{"formula": "the aqueous cleavage of the Ge-Si bond of GeH-Si at a corner of a ten-atom cage cut from silicon and capped with H, as on a (111) face, with Si elsewhere (a cluster model of SiGe) by water", "case": "3 further explicit waters, in pure water, direct path with no adduct", "xc": "ωB97M-V/C-PCM//B3LYP-D4", "remark": "this method missed its lab check; in ωB97M-V/SMD it lies below a neighboring minimum, so is no barrier from that side", "G_rel of the 2nd TS (H transfer, 25 °C, reference: reactants at infinite separation) [kJ/mol]": 179.6}
{"formula": "aqueous reaction SiF₃-NHSiH₃ + HF + H₃O⁺ (Si–N cleavage, silicon nitride cluster model)", "case": "3 further explicit waters, etchant at 1 mol/L, its parts already together, associative path", "xc": "r²SCAN-D4/SMD//B3LYP-D4", "remark": "this method missed its lab check; in ωB97M-V/SMD it lies below a neighboring minimum, so is no barrier from that side", "G_rel of the 2nd TS (H transfer, 25 °C, reference: reactants at infinite separation) [kJ/mol]": 12.8}
{"formula": "aqueous etch step in which H2O, aided by the F⁻ ion, breaks the Si-O bond of the SiO₂ model cluster SiF₃-OSi(OH)₃", "case": "3 further explicit waters, etchant at 1 mol/L, associative path", "xc": "LC-ωPBE-D3(BJ)/SMD//B3LYP-D4", "remark": "this method missed its lab check; the vibrations don't confirm a saddle", "Gibbs free energy of TS2 (Si–O bond cleavage with H transfer) relative to the separated reactants at 25 °C [kJ/mol]": 26.2}
{"formula": "aqueous cleavage of the Si-O bond of Si(OH)3-OAl(OH)3⁻ (a cluster model of a silicate of Al) by water (helped by H3PO4)", "case": "3 further explicit waters, etchant at 1 mol/L, associative path", "xc": "ωB97M-V/C-PCM//B3LYP-D4", "remark": "this method missed its lab check; in ωB97M-V/SMD it lies below a neighboring minimum, so is no barrier from that side; includes the metal's uptake of water; the metal may hold too few waters; forms with a further bridge, which can be much lower, were left out", "G_rel of the 2nd TS (H transfer, 25 °C, reference: reactants at infinite separation) [kJ/mol]": 47.6}
{"formula": "aqueous-phase hydrolysis of the Si-O linkage by H₃O⁺ in the Si(OH)₂F-OSi(OH)₃ cluster representing SiO₂", "case": "3 further explicit waters, etchant at 1 mol/L, associative path", "xc": "r²SCAN-D4/SMD//B3LYP-D4", "remark": "this method missed its lab check; in ωB97M-V/SMD it lies below a neighboring minimum, so is no barrier from that side; probably too high, as the hydronium must stay beside the bond", "G_rel of the 2nd TS (H transfer, 25 °C, reference: reactants at infinite separation) [kJ/mol]": 55.6, "ΔG(separated reactants → H-transfer TS3) at 25 °C [kJ/mol]": 67.8, "Gibbs free energy of the fourth transition state (Si-O bond cleavage) relative to the separated reactants at 25 °C [kJ/mol]": 69.6}
{"formula": "Si–N bond scission by aqueous HF/H₃PO₄ in the SiN_x model cluster Si(NH₂)₂F-NHSiH₃", "case": "3 further explicit waters, etchant at 1 mol/L, its parts already together, associative path", "xc": "PBE0-D3(BJ)/SMD//B3LYP-D4", "remark": "this method missed its lab check; in ωB97M-V/SMD it lies below a neighboring minimum, so is no barrier from that side", "G_rel of the 2nd TS (H transfer, 25 °C, reference: reactants at infinite separation) [kJ/mol]": -60.7}
{"formula": "Si–N bond cleavage by HF at Si(NH₂)₂-NH in the Si(NH₂)₂NH(SiH₂NH)₂ ring (silicon nitride cluster model) in aqueous solution", "case": "3 further explicit waters, etchant at 1 mol/L, associative path", "xc": "r²SCAN-D4/SMD//B3LYP-D4", "remark": "this method missed its lab check; in ωB97M-V/SMD it lies below a neighboring minimum, so is no barrier from that side", "G_rel of the 2nd TS (H transfer, 25 °C, reference: reactants at infinite separation) [kJ/mol]": -4.4, "Gibbs free energy of the fourth transition state (Si-N bond cleavage) relative to the separated reactants at 25 °C [kJ/mol]": -10.3}
{"formula": "breaking of the silicon–silicon bond in SiH(GeH₃)₂-SiH₃ (a molecular model of SiGe) by the F⁻ ion in water", "case": "3 further explicit waters, etchant at 1 mol/L, associative path", "xc": "r²SCAN-D4/SMD//B3LYP-D4", "remark": "this method missed its lab check; no saddle was found, so a constrained structure stands in for it", "ΔG(separated reactants → TS2) for Si–Si bond cleavage at 25 °C [kJ/mol]": 108.9}
{"formula": "the aqueous cleavage of the Si-C bond of SiF3-CH3 (a cluster model of a low-k organosilicate) by F⁻", "case": "1 further explicit water, etchant at 1 mol/L, associative path", "xc": "PBE0-D3(BJ)/SMD//B3LYP-D4", "remark": "this method missed its lab check; the vibrations don't confirm a saddle; with so few waters the separated reactants lie too high, so the etchant seems too reactive", "Gibbs free energy of TS2 (Si–O bond formation) relative to the separated reactants at 25 °C [kJ/mol]": 1.1}
{"formula": "cleavage of the Si–N bond by aqueous HF₂⁻ in the Si(NH₂)₃-N(CH₃)SiH₃ cluster model of SiCN", "case": "3 further explicit waters, etchant at 1 mol/L, associative path", "xc": "ωB97M-V/C-PCM//B3LYP-D4", "remark": "this method missed its lab check; in ωB97M-V/SMD it lies below a neighboring minimum, so is no barrier from that side", "G_rel of the 2nd TS (H transfer, 25 °C, reference: reactants at infinite separation) [kJ/mol]": 58.2, "ΔG(separated reactants → H-transfer TS3) at 25 °C [kJ/mol]": 58.9}
{"formula": "aqueous-phase hydrolysis of the Ga-As linkage by H₃O⁺ in the GaCl₂(H₂O)-AsH₂ cluster representing GaAs", "case": "3 further explicit waters, etchant at 1 mol/L, hydrolysis", "xc": "ωB97M-V/SMD//B3LYP-D4", "remark": "this method missed its lab check; in ωB97M-V/SMD it lies below a neighboring minimum, so is no barrier from that side; includes the metal's uptake of water; the metal may hold too few waters", "relative free energy of TS2 at 25 °C (Ga-As cleavage, separated reactants taken as zero) [kJ/mol]": 27.6}
{"formula": "aqueous cleavage of the Ge-O bond of Ge(GeH3)3-OGeH3 (a cluster model of germanium's native oxide) by OH⁻", "case": "3 further explicit waters, etchant at 1 mol/L, associative path", "xc": "LC-ωPBE-D3(BJ)/SMD//B3LYP-D4", "remark": "this method missed its lab check; no saddle was found, so a constrained structure stands in for it", "relative free energy of TS2 at 25 °C (Ge-O cleavage, separated reactants taken as zero) [kJ/mol]": 37.0}
{"formula": "Si–Si scission by aqueous HF/CH3COOH in Si(SiH₃)F₂-SiH₃ (Si cluster model)", "case": "3 further explicit waters, etchant at 1 mol/L, its parts already together, associative path", "xc": "ωB97M-V/SMD//B3LYP-D4", "remark": "this method missed its lab check; no saddle was found, so a constrained structure stands in for it", "ΔG(separated reactants → TS2) for Si–Si bond cleavage at 25 °C [kJ/mol]": 73.0}
{"formula": "cleavage of the SiHF-Si backbond by F⁻ in water on an edge of the H-capped Si10 cage model of Si(100)", "case": "3 further explicit waters, etchant at 1 mol/L, associative path", "xc": "ωB97M-V/C-PCM//B3LYP-D4", "remark": "this method missed its lab check; no saddle was found, so a constrained structure stands in for it", "ΔG(separated reactants → TS2) for Si–Si bond cleavage at 25 °C [kJ/mol]": 33.5}
{"formula": "aqueous cleavage of the Si-Si bond of SiH3-SiH3 (a cluster model of silicon) by F⁻ with NH4⁺", "case": "3 further explicit waters, etchant at 1 mol/L, its parts already together, associative path", "xc": "r²SCAN-D4/SMD//B3LYP-D4", "remark": "this method missed its lab check; no saddle was found, so a constrained structure stands in for it", "ΔG(separated reactants → TS2) for Si–Si bond cleavage at 25 °C [kJ/mol]": 94.3, "G_rel of the 3rd TS (Si-O bond-forming step, T = 25 °C, zero at separated reactants) [kJ/mol]": 101.3}
{"formula": "aqueous cleavage of the Si-O bond of Si(OH)3-OAl(OH)3⁻ (a cluster model of a silicate of Al) by OH⁻", "case": "3 further explicit waters, etchant at 1 mol/L, associative path", "xc": "r²SCAN-D4/SMD//B3LYP-D4", "remark": "this method missed its lab check; in ωB97M-V/SMD it lies below a neighboring minimum, so is no barrier from that side; continuum solvation is poor at so high a charge; includes the metal's uptake of water; the metal may hold too few waters; forms with a further bridge, which can be much lower, were left out", "G_rel of the 2nd TS (H transfer, 25 °C, reference: reactants at infinite separation) [kJ/mol]": 59.8, "TS3 free energy vs. free reactants (Si-O bond rupture, 25 °C) [kJ/mol]": 67.4}
{"formula": "the aqueous cleavage of the Si-O bond of Si(OSiH3)(OH)2-OSiH3 (a cluster model of SiO2) by water (helped by H3PO4)", "case": "3 further explicit waters, etchant at 1 mol/L, associative path", "xc": "ωB97M-V/SMD//B3LYP-D4", "remark": "this method missed its lab check; in ωB97M-V/SMD it lies below a neighboring minimum, so is no barrier from that side", "G_rel of the 2nd TS (2 H transfers, T = 25 °C, zero at isolated reactants) [kJ/mol]": 83.6, "Gibbs energy of the third activated complex (breaking of the Si-O bond and transfer of H) minus that of the separated reactants at 25 °C [kJ/mol]": 85.4}
{"formula": "Si-O cleavage by aqueous HF/HCl in a Si(OH)₃-OSi(OH)₃ cluster representing SiO₂", "case": "3 further explicit waters, etchant at 1 mol/L, its parts already together, associative path", "xc": "ωB97M-V/C-PCM//B3LYP-D4", "remark": "this method missed its lab check; in ωB97M-V/SMD it lies below a neighboring minimum, so is no barrier from that side", "G_rel of the 2nd TS (H transfer, 25 °C, reference: reactants at infinite separation) [kJ/mol]": 25.7}
{"formula": "the aqueous cleavage of the Ga-As bond of Ga(OH)2(H2O)-AsH2 (a cluster model of GaAs) by acid hydrolysis with H3O⁺", "case": "6 further explicit waters, etchant at 1 mol/L, hydrolysis", "xc": "r²SCAN-D4/SMD//B3LYP-D4", "remark": "this method missed its lab check; in ωB97M-V/SMD it lies below a neighboring minimum, so is no barrier from that side; includes the metal's uptake of water; the metal may hold too few waters", "relative free energy of TS2 at 25 °C (Ga-As cleavage, separated reactants taken as zero) [kJ/mol]": -8.9}
{"formula": "Si–O bond scission in aqueous Si(OH)₃-OSiH₃, a molecular model of SiO₂, by H2O with the aid of HF", "case": "3 further explicit waters, etchant at 1 mol/L, associative path", "xc": "r²SCAN-D4/SMD//B3LYP-D4", "remark": "this method missed its lab check; in ωB97M-V/SMD it lies below a neighboring minimum, so is no barrier from that side", "G_rel of the 2nd TS (H transfer, 25 °C, reference: reactants at infinite separation) [kJ/mol]": 69.0, "ΔG(separated reactants → H-transfer TS3) at 25 °C [kJ/mol]": 70.4, "Gibbs free energy of the fourth transition state (Si-O bond cleavage) relative to the separated reactants at 25 °C [kJ/mol]": 76.5}
{"formula": "the aqueous cleavage of the Si-N bond of Si(OH)2-NH in the ring Si(OH)2NH(SiH2NH) (a cluster model of silicon nitride) by OH⁻", "case": "3 further explicit waters, etchant at 1 mol/L, associative path", "xc": "DLPNO-CCSD(T)/CBS//B3LYP-D4 plus ωB97M-V/SMD solvation", "remark": "this method missed its lab check; in ωB97M-V/SMD it lies below a neighboring minimum, so is no barrier from that side", "ΔG‡ of TS2 (Si–N scission with 2 H transfers, 25 °C) measured from the separated reactants [kJ/mol]": -3.9}
{"formula": "splitting of the Ge-Ge bond by aqueous F⁻ in the Ge(GeH₃)₂F-GeH₃ cluster representing germanium", "case": "3 further explicit waters, etchant at 1 mol/L, associative path", "xc": "r²SCAN-D4/SMD//B3LYP-D4", "remark": "this method missed its lab check; the vibrations don't confirm a saddle", "Gibbs energy of the second transition state relative to the separated reactants (Ge-O forms and Ge-Ge breaks, 25 °C) [kJ/mol]": 119.2}
{"formula": "Ge-Si bond breaking by H2O in the water-solvated GeH(GeH₃)(SiH₃)-SiH₃ cluster model of SiGe", "case": "3 further explicit waters, in pure water, direct path with no adduct", "xc": "LC-ωPBE-D3(BJ)/SMD//B3LYP-D4", "remark": "this method missed its lab check; in ωB97M-V/SMD it lies below a neighboring minimum, so is no barrier from that side", "G_rel of the 2nd TS (2 H transfers, T = 25 °C, zero at isolated reactants) [kJ/mol]": 197.6}
{"formula": "the aqueous cleavage of the Sb-O bond of Sb(OH)2-OSb(OH)2 (a cluster model of the native oxide of a III-V compound of Sb) by HF with H3O⁺", "case": "3 further explicit waters, etchant at 1 mol/L, its parts already together, associative path", "xc": "r²SCAN-D4/SMD//B3LYP-D4", "remark": "this method missed its lab check; in ωB97M-V/SMD it lies below a neighboring minimum, so is no barrier from that side", "G_rel of the 2nd TS (H transfer, 25 °C, reference: reactants at infinite separation) [kJ/mol]": -15.4}